Computed values

- HgSnCO in No. 160, [1-100], [0001] shear strain component = +1.8%: MACE-MPA-0 (machine-learned potential) energy relative to the unstrained structure 0.541 meV per atom, stress in shear 0.566 GPa
- ordered Si0.5Ge0.375Sn0.125 in No. 6, under biaxial strain of -0.75% in the (100) plane: GGA-PBE energy relative to the unstrained structure 1.459 meV per atom, average of the two in-plane principal stresses (tension taken as positive) -1.208 GPa